First-principles data

N diffusion along the Σ5 (310)[001] symmetric tilt grain boundary in fcc Rh; r²SCAN (remark: this method missed its lab check); energy of the interstitial N above the most stable state of N there 0.00 eV